Calculated properties

## TeSeO₄ (Pmc2₁)
SCAN+rVV10 results
remark: doubtful: the cell and its end members may not have kept one structure
SeO₂–TeO₂ mixing energy (Pmc21 endmembers as reference): -5.237 meV atom⁻¹